compound, space group, functional, remark, theoretical energy gap [eV]
Ag3SbTe4, "I-42m, no. 121", HSE06, doubtful, 0.3